Calculated properties

crystal	symmetry	case	method	remark	electron effective mass [electron masses]
ordered HfSi0.5Ge0.5O4	P-1	-	PBE	-	0.75
gamma-Ge3N4	Fd-3m	-	GLLB-SC	-	0.21
In3GaAlP5	R3m	-	LAK	-	0.17
brucite (MgH2O2)	-	2D sheet, 3 layers	optB86b-vdW	-	0.88
GeH	P-3m1	sheet, 3 layers	r2SCAN+rVV10	-	0.06
VCoNiSi3	R3m	-	PBEsol	doubtful	3.12
h-ScN	-	-	LDA	doubtful: the gap is so narrow that the bands may be inverted	0.31
InScGe2O7	C2	-	PBE	-	0.36
ordered In0.5Ga0.5As0.875P0.125	Pm	-	r2SCAN	-	0.03
ordered Sn0.75Si0.25O2	P2/m	-	PBE	-	0.21
Si2GeS6	C2	-	PBEsol	doubtful	0.61
PbSn2GeSi4O16	Cm	-	rSCAN	-	0.35
ordered TiPtGe0.5Si0.5	R3m	-	r2SCAN	-	0.57
Sb3GaSeS3Te2	Cm	sheet, 1 layer	PBEsol+D3(BJ)	-	0.30
ScSb3Se2Te4	Pm	-	LDA	-	0.26
WMoTe4	Pmma	sheet, 1 layer	rSCAN	-	0.46
Ge2SiCN4O2	P1	-	PBE	-	0.60
ordered W0.5Mo0.5S2	Cm	2D sheet, 1 layer	PBE+D3(BJ)	-	0.43
orthorhombic GeSe	-	2D sheet, 2 layers	rev-vdW-DF2	doubtful	0.17
MgHgS2	R3m	-	PBE	-	0.11
Pb4GeSeTe4	R3m	-	PBEsol	doubtful	0.12
ordered ZnTe0.25S0.25Se0.5	Cm	-	r2SCAN	-	0.15
Al2CdSO3	R-3m	-	r2SCAN	-	0.30
ordered AlP0.75As0.25	Cm	-	PBE	doubtful	0.32